wurtzite GaN (space group P63mc), -2% uniaxial strain along [0001]
functional: DFT (PBEsol)
⟨ε<sub>⊥</sub>⟩: 0.413 %

InGaN2 (space group R3m), +3% uniaxial strain along [0001]
functional: DFT (PBEsol)
⟨ε<sub>⊥</sub>⟩: -0.669 %

α-Ta2C (space group P-3m1), +2% uniaxial strain along [0001]
functional: DFT (PBEsol)
⟨ε<sub>⊥</sub>⟩: -0.439 %

platinous sulfide (space group #131), under uniaxial strain of -1.5% in the [001] direction
functional: DFT (r2SCAN)
⟨ε<sub>⊥</sub>⟩: 0.708 %

CuBa<sub>2</sub>O<sub>2</sub>Cl (space group #166), under uniaxial strain of +0.5% in the [0001] direction
functional: DFT (PBEsol)
⟨ε<sub>⊥</sub>⟩: -0.143 %

NiAs-type scandium monotelluride, under uniaxial strain of +1.2% in the [0001] direction
functional: DFT (PBEsol)
⟨ε<sub>⊥</sub>⟩: -0.539 %

CuAu-ordered GaAlAs2 (space group P-4m2), -3.6% uniaxial strain along [001]
functional: DFT (PBEsol)
⟨ε<sub>⊥</sub>⟩: 1.223 %

rhombohedral tetraaluminium tricarbide (space group #166), under uniaxial strain of +2.25% in the [0001] direction
functional: DFT (PBEsol)
⟨ε<sub>⊥</sub>⟩: -0.251 %

Al<sub>2</sub>ScN<sub>3</sub> (space group #156), under uniaxial strain of +3% in the [0001] direction
functional: DFT (PBEsol)
⟨ε<sub>⊥</sub>⟩: -0.575 %

hexagonal WC (space group P-6m2), +2.4% uniaxial strain along [0001]
functional: DFT (PBEsol)
⟨ε<sub>⊥</sub>⟩: -0.426 %

hexagonal GaInO<sub>3</sub> (space group #194), under uniaxial strain of -1.6% in the [0001] direction
functional: DFT (PBEsol)
⟨ε<sub>⊥</sub>⟩: 0.527 %

HfSiC<sub>2</sub> (space group #156), under uniaxial strain of -2.4% in the [1-100] direction
functional: DFT (PBEsol)
⟨ε<sub>⊥</sub>⟩: 0.748 %